Simulation summary

At the LDA + Landauer transport level, the (44-83) twin boundary in WC-type TaN (remark: the same calculation in r2SCAN missed its lab check on pure metals' clean boundaries; a lower structure may exist; sensitive to the cell, as the crystal has few channels; its magnetic state is unsure) shows a specific resistance of the spin-up channel of 75.8 fΩ m² and an AR_↓ of 75.8 fΩ m².
At the LDA + Landauer transport level, Co at the Si site of the Σ9 (221) symmetric tilt grain boundary about [1-10] in fluorite CoSi2 (solute concentration per unit boundary area: 0.79 nm⁻²) (remark: the same calculation in r2SCAN missed its lab check on pure metals' clean boundaries; a lower, rearranged form isn't counted; what a magnetic solute adds depends strongly on the functional; the functionals differ on the solute's moment; may not be converged; its magnetic state is unsure) shows a specific resistance of the spin-up channel of 5.48 fΩ m² and an AR_↓ of 5.48 fΩ m².
At the PBEsol + Landauer transport level, grain-boundary Ru in fcc Cu (Σ13 symmetric tilt, plane (431), axis [-111]) (dopant on Cu site, 1.02 dopant atoms/nm²) (remark: the same calculation in r2SCAN missed its lab check on pure metals' clean boundaries; what a magnetic solute adds depends strongly on the functional; the functionals differ on the solute's moment; may not be converged; its magnetic state is unsure) shows a specific resistance of the spin-up channel of 0.606 fΩ m² and an AR_↓ of 0.606 fΩ m².